{"formula": "tetragonal (P42/nmc) ZrO2 with Zn on 3.12% of the cation sites and compensating vacancies on 1.56% of the O sites", "case": "stress-free, one quasi-random Zr31ZnO63 cell", "xc": "GGA-PBEsol", "remark": "not checked against measurements", "shortest edge of the pseudocubic cell [Å]": 5.072, "middle edge of the pseudocubic cell [Å]": 5.072, "longest edge of the pseudocubic cell [Å]": 5.171}
{"formula": "the reaction Mo(PhEt)2(g) + 11 CH3OH(g) → Mo(s) + 11 CO(g) + 16 CH4(g)", "case": "PhEt: ethylbenzene", "xc": "ωB97M-V with measured sublimation enthalpies", "remark": "this method missed its lab check", "reaction enthalpy at 298 K [eV]": -4.30}
{"formula": "silicon-I", "case": "hydrogen-germanium pair (H_i–Ge_Si), charge +1, atom: Si with 1 H at 1.56 Å and 3 Si at 2.33 to 2.34 Å, 1.6 Å from the defect", "xc": "r²SCAN ΔSCF", "remark": "such values missed their lab check; one k-point can split like atoms by about 0.3 eV; the frozen core may make Si's shifts 10 to 20% too large", "initial-state part of the Si 2p shift (relative to the perfect crystal) [eV]": 0.87}
{"formula": "InGaZnO4 with an amorphous structure", "case": "O atom (bonded to 2 In, 1 Ga and 1 Zn; 3.27 Å from the defect) at an O vacancy (charge +2; the missing O was bonded to 3 In and 1 Ga; nearest metals In at 2.1 Å, Ga at 2.3 Å, In at 2.5 Å, In at 3.0 Å and Ga at 3.3 Å)", "xc": "r²SCAN", "remark": "such values missed their lab check; a learned potential made the glass; includes a lasting rearrangement of the glass", "quadrupole coupling C_Q of ¹⁷O [MHz]": 1.34, "field-gradient asymmetry η": 0.88}
{"formula": "clean RuAl(110)", "case": "surface Ru atom (bonded to 6 Al and 4 Ru, and to Cl and Mo of the adsorbate; 0.1 Å above the adsorbate-free surface's top heavy atom) beside reacted MoCl5 (split into Cl4Mo (on Al and Ru) and Cl (on Al and Ru)), surface coverage 1.00 nm⁻²", "xc": "RPBE ΔSCF on r²SCAN+rVV10 geometries", "remark": "its lab check passed, but had no case like this; its calibration, in a metal, may not carry over; other products may be lower", "core-level Ru 3d5/2 binding energy (from the Fermi level, calibrated to one measured line) [eV]": 278.80}
{"formula": "gas-phase reaction Li(dmamp) → Li + dmamp", "case": "dmamp: 1-dimethylamino-2-methyl-2-propoxo", "xc": "ωB97M-V//PBE0-D3(BJ)", "remark": "not checked against measurements", "bond dissociation enthalpy at 298 K [kJ/mol]": 415.3, "Gibbs energy of reaction at 298 K and 1 bar [kJ/mol]": 374, "Gibbs energy of reaction at 500 K and 1 bar [kJ/mol]": 346, "Gibbs energy of reaction at 700 K and 1 bar [kJ/mol]": 318}
{"formula": "wurtzite gallium nitride", "case": "fluorine-phosphorus pair (F_i–P_N), charge 0, spin 1/2, about Cs symmetry, nucleus: Ga with 3 N at 1.92 to 1.95 Å, 1 F at 2.11 Å and 1 P at 2.35 Å, 2.35 Å from the atom with the most spin", "xc": "r²SCAN on HSE06 geometries", "remark": "this charge is never the stable one", "quadrupole coupling eQVzz/h of ⁶⁹Ga [MHz]": 36.0, "net spin on the atom (in its Voronoi cell) [electrons]": 0.045}
{"formula": "wurtzite GaN with Li on 16.7% of the cation sites and Nb on 16.7% of the cation sites", "case": "stress-free, one quasi-random Ga32Li8Nb8N48 cell", "xc": "r²SCAN", "remark": "not checked against measurements; the gap is narrow, which makes responses unsure", "longitudinal sound speed along c at open circuit [km/s]": 6.09}
{"formula": "amorphous In-Ga-Zn oxide (In:Ga:Zn = 4:1:1)", "case": "O atom (bonded to 2 In and 1 Ga; 2.95 Å from the defect) at interstitial H (charge -1; as a hydroxyl; nearest metals In at 2.3 Å, Zn at 2.4 Å, In at 2.6 Å, In at 2.7 Å and In at 3.4 Å)", "xc": "HSE06 on r²SCAN geometries", "remark": "such values missed their lab check; a learned potential made the glass; it may ionize in a larger cell; metals trap two of the electrons, and in HSE06 such forms are almost never as stable as charge +1; includes a lasting rearrangement of the glass", "quadrupole coupling C_Q of ¹⁷O [MHz]": 3.66}
{"formula": "wurtzite aluminum nitride", "sg": "P63mc", "case": "substitutional arsenic impurity at the nitrogen site (AsN), 1×10²⁰ defects per cm³ in the +1 charge state, 1 unpaired spin each, without phonon-carrier scattering, isotropic average", "xc": "r²SCAN + T-matrix and Boltzmann transport", "remark": "this method missed its lab check on dopants that give free carriers; the defect's scattering is probably a little low; leaves out scattering by the defect's spin or reorientation", "reduction of the lattice thermal conductivity at 300 K [%]": 71, "added thermal resistivity at 300 K [m K/kW]": 7.1}
{"formula": "O2 interstitial in amorphous In-Zn oxide with a cation ratio of In:Zn = 5:1", "case": "at a site beside a void where it rests at charge 0 as a triplet O2 molecule, with O bonded to In at 2.37 Å, In at 2.44 Å, and O bonded to no metal", "xc": "HISS", "remark": "a learned potential made the glass; not checked against measurements, and a related check on crystals missed; one site in one model", "transition level below conduction band (0/-2) [eV]": 0.49}
{"formula": "RuCp2 adsorbed on Ru(0001) precovered with 7.5 NH per nm²", "case": "slab area 1.59 × 10⁻¹⁴ cm² per cell", "xc": "r²SCAN+rVV10//rev-vdW-DF2", "remark": "the same calculation in rev-vdW-DF2 missed its lab check on clean surfaces", "adsorption energy (negative if bound) [eV]": -1.03}
{"formula": "Al-terminated Al3Ta(110) with one Al atom in the surface plane replaced by Mg", "xc": "rev-vdW-DF2", "height of Mg above the clean surface's top atoms [Å]": 0.38, "displacement of Mg from the lattice site [Å]": 0.38, "distance from Mg to the nearest Al [Å]": 2.79, "distance from Mg to the nearest Ta [Å]": 3.05, "Bader charge of Mg [e]": 1.27, "largest displacement of a host atom [Å]": 0.11}
{"formula": "adsorbate-free Ir (111) facet", "case": "Cl atom (bonded to Mo, and to Ir of the surface; Cl-Mo 2.41 Å, Cl-surface Ir 2.39 Å; one of 2 alike) of intact adsorbed MoCl5, surface coverage 0.98 nm⁻²", "xc": "r²SCAN on r²SCAN+rVV10 geometries", "remark": "may be in another magnetic state", "Bader charge of Cl (ground state) [e]": -0.40, "Bader charge of Cl (with the core hole, counting its charge) [e]": 0.02, "adsorbate's gain of Bader electrons with the core hole (which overstates the charge transfer)": 0.75}
{"formula": "MoO(NH3)* → Mo(NH2)(OH)* on the Mo/N-terminated β-Mo2N(001) surface", "xc": "harmonic transition-state theory on r²SCAN+rVV10//rev-vdW-DF2", "remark": "the same calculation in rev-vdW-DF2 missed its lab check on barriers; the program warned about an electronic state", "log10 of the backward rate constant in s⁻¹ (300 °C)": -0.4}
{"formula": "non-crystalline In–Ga–Zn oxide with [In]:[Ga]:[Zn] = 1:1:4", "case": "Zn atom (bonded to 3 O; to 4 O without the defect; 1.70 Å from the defect) at an O vacancy (charge 0; the missing O was bonded to 1 Ga and 2 Zn; nearest metals Ga at 1.5 Å, Zn at 1.7 Å, Zn at 1.7 Å, Zn at 3.4 Å and Zn at 3.4 Å)", "xc": "LAK on r²SCAN geometries", "remark": "such values missed their lab check; a learned potential made the glass", "quadrupole coupling C_Q of ⁶⁷Zn [MHz]": -20.2}
{"formula": "tetragonal tungsten disilicide", "sg": "I4/mmm", "case": "C11b structure, uniaxial strain perpendicular to (110), in-plane lattice parameters fixed", "xc": "r²SCAN", "remark": "past the first instability in r2SCAN", "stiffness of the softest long-wavelength acoustic wave (at 12% tensile strain) [GPa]": 91.0, "stiffness of the softest long-wavelength acoustic wave (at 18% tensile strain) [GPa]": -50.5}
{"formula": "HfO2, polar orthorhombic phase (Pca21)", "case": "coherently strained (001) film, -2% biaxial, single ferroelectric domain, 1-axis long, 3-axis parallel to the fluorite-referenced polarization", "xc": "r²SCAN+rVV10", "remark": "not checked against measurements", "elastic constant C11 [GPa]": 487, "elastic constant C22 [GPa]": 430, "elastic constant C33 [GPa]": 442, "elastic constant C23 [GPa]": 157, "elastic constant C13 [GPa]": 149, "elastic constant C12 [GPa]": 211}
{"formula": "second transition state in the aqueous cleavage of the Si-O bond of Si(OSiH3)2(CH3)-OSiH3 (a cluster model of a low-k organosilicate) by H2O2 (keeping its O-O bond)", "case": "3 further explicit waters, etchant at 1 mol/L, associative path; at this point: Si-O breaks and 2 H transfers", "xc": "ωB97M-V/SMD//B3LYP-D4", "Si-O Wiberg bond order (bond to the leaving group)": 0.47, "intrinsic atomic orbital charge on the central Si [e]": 1.73, "intrinsic atomic orbital charge on the leaving O [e]": -0.99}
{"formula": "orthorhombic LuCoGe2", "sg": "Cmcm", "case": "r2SCAN-optimized geometry with lattice parameters a < c < b", "xc": "LAK + Boltzmann transport with a constant mean free path", "remark": "not checked against measurements", "transverse orbital magnetoresistance Δρ/ρ (averaged over three axes, with field times mean free path at 100 T nm) [%]": 1.5, "transverse orbital magnetoresistance Δρ/ρ (averaged over three axes, with field times mean free path at 1000 T nm) [%]": 38, "longitudinal orbital magnetoresistance Δρ/ρ (averaged over three axes, with field times mean free path at 100 T nm) [%]": 0.75, "longitudinal orbital magnetoresistance Δρ/ρ (averaged over three axes, with field times mean free path at 1000 T nm) [%]": 17}
{"formula": "hexagonal pentatitanium trisilicide", "sg": "P63/mcm", "case": "aluminum diffusion by exchange with a vacancy, occupying the Ti lattice site, associated with a missing Ti atom", "xc": "r²SCAN", "remark": "not checked against measurements", "solute-vacancy binding energy (positive if they attract) [eV]": 0.15}
{"formula": "TiSi", "sg": "Pnma", "case": "interstitial B", "xc": "RPBE + defect scattering theory", "remark": "not checked against measurements; only the initial slope, as a whole at.% may add far less", "residual resistivity in the dilute limit (averaged over directions) [μΩ cm per at.%]": 29.5}
{"formula": "reaction FeH2(CO)(g) + e⁻ → FeH2(g) + CO⁺(g) + 2e⁻", "xc": "PBE0-D3(BJ)//ωB97X-D3(BJ)", "remark": "not checked against measurements; a ground state's spin is unsure", "thermochemical threshold energy at 0 K [eV]": 14.49}
{"formula": "Si nitride Si-N bond cleavage by OH⁻ (Si(OH)3-NH2 cluster, aqueous phase)", "case": "1 further explicit water, etchant at 1 mol/L, associative path", "xc": "PBE0-D3(BJ)/SMD//B3LYP-D4", "remark": "this method missed its lab check; in ωB97M-V/SMD it lies below a neighboring minimum, so is no barrier from that side; with so few waters the separated reactants lie too high, so the etchant seems too reactive", "Gibbs energy of the third transition state relative to the separated reactants (H transfer, 25 °C) [kJ/mol]": -9.8, "Gibbs energy of the fourth transition state relative to the separated reactants (Si-N breaks, 25 °C) [kJ/mol]": -4.9}
{"formula": "polar o-HfO2 with 6.25% of the cations replaced by Al, placed by filling adjacent cation planes normal to its b axis in turn, and 1.56% of the O sites vacant for compensation", "case": "mechanically free, Hf30Al2O63 cell, monodomain, long axis as 1, polarization as 3, sign of P taken from the fluorite reference", "xc": "LDA", "remark": "not checked against measurements", "piezoelectric constant d33 [pm/V]": -2.8, "piezoelectric constant d31 [pm/V]": -3.1, "piezoelectric constant d32 [pm/V]": -1.7, "piezoelectric constant d15 [pm/V]": -2.5, "piezoelectric constant d24 [pm/V]": 9.0, "piezoelectric constant d33,f of a clamped film (along c) [pm/V]": -4.17}
{"formula": "diamond-cubic germanium", "case": "substitutional lead (PbGe), N_defect = 1E+20 cm-3, zero defect charge", "xc": "HSE06 (partly with r²SCAN force constants) + T-matrix and Boltzmann transport", "remark": "the same calculation in r2SCAN missed its lab check", "mean phonon-defect scattering rate from the mass change alone (0.5 THz) [ns⁻¹]": 0.039, "mean phonon-defect scattering rate from the mass change alone (1 THz) [ns⁻¹]": 0.92, "mean phonon-defect scattering rate from the mass change alone (1.5 THz) [ns⁻¹]": 14, "mean phonon-defect scattering rate from the mass change alone (2 THz) [ns⁻¹]": 74, "mean phonon-defect scattering rate from the mass change alone (3 THz) [ns⁻¹]": 25, "mean phonon-defect scattering rate from the mass change alone (4 THz) [ns⁻¹]": 11}
{"formula": "otherwise H-terminated 1 ML Si on Ge(001)-(2×1)", "case": "reaction Cl* + H* → HCl(g) (recombinative desorption) with one atom from each of two neighbouring top atoms that aren't dimerised (SiH-Cl and SiH-H), slab model with a 2.56 nm² lateral cell", "xc": "rev-vdW-DF2//r²SCAN+rVV10", "remark": "not checked against measurements", "reaction energy (to the separated products) [eV]": 0.95, "reaction energy (to the adsorbed products, before desorption) [eV]": 0.83, "desorption energy of the gaseous product [eV]": 0.12}
{"formula": "Zr(NMe2)4 adsorbed on bare TiN(100)", "case": "molecular adsorption, coverage 0.86 nm⁻²", "xc": "r²SCAN+rVV10", "remark": "this method missed its lab check", "adsorption energy (negative if bound) [eV]": -3.18}
{"formula": "orthorhombic Hf0.5Zr0.5O2 between TiN(111) electrodes with 5.6 more O per nm²", "case": "O atom (bonded to 3 Ti at 2.05 to 2.36 Å and 1 Hf at 2.08 Å; 2.1 Å from the defect's centre; 1.3 Å outside the electrode's outer plane that the polarization points towards) at interstitial H (2.5 Å into the orthorhombic Hf0.5Zr0.5O2 from the electrode's outer plane that the polarization points towards) in a stack", "xc": "PBEsol ΔSCF on r²SCAN geometries", "remark": "atoms' shifts narrowly missed their lab check; one small model of the interface; the oxide has a head-to-head domain wall; the shift's zero is unsure by a few tenths of an eV", "core-level O 1s binding-energy shift (relative to the mean line 3 to 5.5 Å from the metal in the orthorhombic Hf0.5Zr0.5O2 without the defect) [eV]": -0.28, "initial-state part of the O 1s shift (relative to the mean line 3 to 5.5 Å from the metal in the orthorhombic Hf0.5Zr0.5O2 without the defect) [eV]": 0.23, "final-state (screening) part of the O 1s shift (relative to the mean line 3 to 5.5 Å from the metal in the orthorhombic Hf0.5Zr0.5O2 without the defect) [eV]": -0.51}
{"formula": "Si dangling-bond centre with three Si neighbours near the interface of SiO2 and Si0.75Ge0.25(001) strained to Si", "case": "0.8 Å into the Si0.75Ge0.25 from interface 2, total charge +1, reaction: Si-H + H in a bond of the channel → bare Si + H2", "xc": "HISS + transition-state theory with a kT/h prefactor", "remark": "one path at one site in one model; the H2 is bound to the site; the same calculation in HSE06 missed its lab check", "log10 of the zero-point-corrected reverse rate per second (at 125 °C)": 7.5, "log10 of the zero-point-corrected reverse rate per second (at 400 °C)": 9.9}
{"formula": "amorphous In-Ga-Zn oxide (In:Ga:Zn = 2:1:2)", "case": "O vacancy (charge +1; the missing O was bonded to 1 In, 1 Ga and 1 Zn; nearest metals Ga at 1.8 Å, Zn at 1.9 Å, In at 2.4 Å, Zn at 3.3 Å and Zn at 3.4 Å)", "xc": "HSE06 on r²SCAN geometries", "remark": "not checked against measurements; a learned potential made the glass; this form is never the stable one in HSE06", "standard deviation of the whole ESR pattern from In, Ga and H hyperfine splittings [mT]": 31.2, "standard deviation of the whole ESR pattern from In, Ga and H hyperfine splittings (without the nucleus that adds most) [mT]": 7.1, "participation ratio of the spin (as a share of a cell of about 160 atoms)": 0.051}
{"formula": "interstitial In atom in hydrogenated amorphous silicon containing 10 at.% hydrogen", "case": "in charge state +3, EF = (E_VBM + E_CBM)/2, averaged over the most favourable site per cell", "xc": "PBEsol on r²SCAN geometries", "remark": "not checked against measurements; a learned potential made the glass; charge or spin leaves the guest in some cells", "solution energy (against bulk In) [eV]": 1.40, "solution energy (against a free In atom) [eV]": -1.33}